Calculated properties

SiGe2 in P-6m2 / RPBE (remark: doubtful: it includes the strain energy of another functional's geometry) / formation energy from the elements: 0.06 eV per atom
monoclinic VCrB7C in Pm / MACE-MPA-0 (machine-learned potential) / Voigt–Reuss–Hill shear modulus: 202.1 GPa / Young's modulus (Voigt–Reuss–Hill average): 493.7 GPa
rhombohedral Zr3CN in R-3 / GGA-PBEsol / B_0: 198 GPa
orthorhombic SiGe in Pmma, sheared by +3.6% between the [010] and [100] axes / GW (G0W0@PBE) / theoretical smallest valence-to-conduction band gap at the same k-point: 0.947 eV
face-centered cubic platinum / GGA-PBE / B_0: 252 GPa [experiment: bulk modulus = 278.3 GPa (300 K)]
SnPbZr2O6 in P4/mmm / MACE-MPA-0 (machine-learned potential) / formation energy from the elements: -2.48 eV per atom
GeSb2S2Te2, atomically thin sheet, ε_biax = -1.6% in plane / DFT-LDA (remark: doubtful) / conduction band minimum below the vacuum level: 5.63 eV
trigonal MgZnO2 in P3m1 / GGA-PBEsol / minimum optical phonon frequency ω_min at the Γ point (imaginary modes negative): 130.8 cm^-1 / ε_∞ (isotropic average): 3.804 / directionally averaged long-wavelength refractive index: 1.950